- Cu2SBr2 in Pmmm: rev-vdW-DF2 heat of formation -0.31 eV/atom